First-principles data

When Co solute at the Σ13 (320)/[001] symmetrical tilt grain boundary of fcc Cu (one segregated atom for every 0.69 nm² of boundary) is calculated with r2SCAN (remark: not checked against measurements), the solute segregation energy at the fracture surface, lowest-energy site of both surfaces, relative to a substitutional site in bulk Cu (negative means attraction to the surface) is -0.01 eV.